formula, symmetry, system, theory, result
Bi8Te3, R-3m, -, r2SCAN+rVV10, ρ 8.85 g cm⁻³; decomposition energy (negative if stable) 6 meV/atom; E_coh per atom 2.66 eV per atom; electronic density of states at the Fermi level N(E_F) 0.06 per eV per atom
DyPaO4, P4/mmm, -, DFT-HSE06, ρ 9.98 g cm⁻³; decomposition energy (negative if stable) -153 meV/atom
FePtZr4, I422, (321) facet, DFT-r2SCAN, specific surface energy 1.86 J m-2
FePd7, I4/mmm, -, r2SCAN+rVV10, ΔE_f -0.10 eV per atom
BeCaO2, P212121, (210) facet, DFT-r2SCAN, specific surface energy 0.89 J m-2
Cu2MgSiSe4, Pmn21, -, r2SCAN+rVV10, ΔE_f -0.63 eV per atom
Cu2GeMgTe4, I-42m, carriers: holes, DFT-HSE06, hole mass m_h along the lowest-mass direction with the HSE06 hybrid functional 0.41 m₀; HSE06 hole effective mass along the heaviest direction 0.47 m₀; assured hole density-of-states effective mass (HSE06) 0.58 m₀; N_v*K* for holes (HSE06) 1.5; assured hole Fermi surface complexity factor (HSE06) 1.5; minimum same-k energy spacing between the topmost valence band and the next near the valence band maximum in HSE06 0.01 eV
tialite (aluminum titanate), -, -, DFT-r2SCAN, bulk modulus B 203 GPa
MoO6ScSr2, P21/c, -, DFT-r2SCAN, ΔE_f -3.10 eV per atom
Hf2NbSn, Cmcm, (001) facet, DFT-r2SCAN, specific surface energy 1.78 J m-2
AgLaO2, R-3m, -, r2SCANh, V/N 19.4 Å³/atom
HfZr2C2, Fddd, -, DFT-r2SCAN, V/N 15.5 Å³/atom